formula  symmetry  case  method  remark  result
ZrCu2Sn  Fm-3m  -  HSE06 hybrid DFT  -  calculated band gap 0.00 eV
Ag1 K1 S4 Zn3  Cm  -  r2SCAN meta-GGA  doubtful  hole mass (harmonic mean over directions) 1.175 m_e
Cu2HgGeS2Te2  Fmm2  -1.6% biaxial strain in the (010) plane  HSE06 hybrid DFT  -  energy relative to the unstrained cell 4.166 meV/atom; mean in-plane stress, positive in tension -1.740 GPa
Fe7 Pt1  Im-3m  -  r2SCAN meta-GGA  -  volume 12.3 Å³/atom
LiAgZn2  Fm-3m  -  N12  -  volume 14.7 Å³/atom
Cd3 S1 Te4 Zn2  Cm  -1.2% equibiaxial strain in (010)  Stillinger-Weber (force field)  -  lowest optical phonon at the zone centre (negative if imaginary) 57.74 cm⁻¹
In3Al3N2As4  P3m1  -  MACE-MPA-0 (machine-learned potential)  -  lowest optical phonon at the zone centre (negative if imaginary) 25.70 cm⁻¹
ordered Mg₀.₅Hg₀.₅O  R-3m  +2% axial strain along [1-100] at fixed cross-section  MACE-MPA-0 (machine-learned potential)  -  energy relative to the unstrained cell 2.199 meV/atom; uniaxial stress, positive in tension 2.506 GPa